First-principles data

We ran DFT-PBEsol on brittle cleavage on a (100) plane containing an interstitial hydrogen layer in iron (Fe) (Im3̄m, cubic) (3.22 H atoms/nm² (1 per 4 primitive surface cells), charge-neutral supercell, cleaved between atomic layers 1.39 Å apart) and found that its cohesive stress at a rigid separation of 2.2 Å is 8.56 GPa. We ran DFT-r2SCAN on C at the [11̄0] Σ19 (116) symmetric tilt grain boundary in bcc W (site of lowest segregation energy, one solute atom per 0.62 nm²) and found that its distance from the C solute to the nearest W atom is 2.17 Å, its Bader partial charge of the C impurity atom is -1.62 e and its Voronoi cell volume of the C solute is 10.8 Å^3. We ran optB88-vdW//rev-vdW-DF2 on HCOOH* → HCOO* + H* on EtCp-precovered Ir(211) (1.6 EtCp/nm²) (periodic surface cell of 1.82 square nanometres) (remark: the same calculation in rev-vdW-DF2 missed its lab check on clean surfaces' barriers; the clean surface's cell may differ in width) and found that its transition-state destabilisation relative to the clean surface, both energies referenced to the gas (positive = less stable) is -0.12 eV. We ran harmonic transition-state theory on r2SCAN+rVV10//rev-vdW-DF2 on the reaction Hf(N(CH3)2)3N* + H* → Hf(N(CH3)2)2N* + HN(CH3)2* on Hf/N-terminated HfN(100) (remark: the same calculation in rev-vdW-DF2 missed its lab check on barriers; a much lower path may exist) and found that its log10 of the forward reaction rate per site in s⁻¹ at unit coverages and 200 °C is -13.7, its log10 of the forward reaction rate per site in s⁻¹ at unit coverages and 300 °C is -9.0, its log10 of the forward reaction rate per site in s⁻¹ at unit coverages and 400 °C is -5.8 and its log10 k_b (s⁻¹ per site, unit coverages) at 300 °C is 1.2.